Computed values

C dangling bond (three Si back bonds) near the interface of SiO2 with the polar faces of 4H-SiC, 0.8 Å into the 4H-SiC from interface 2, the C face, (000-1), of 4H-SiC against SiO2, total charge -1, reaction: C-H + H in a bond of the channel → bare C + H2 / HSE06 (remark: one path at one site in one model; the bonds that change differ from those named; more than one step, with one saddle converged; only one step of a longer route, starting from an intermediate; the bond breaks after this top; this method missed its lab check) / energy of the transition state relative to the neutral dangling bond alone, H2 in the gas and an electron at the conduction edge of 4H-SiC: 0.88 eV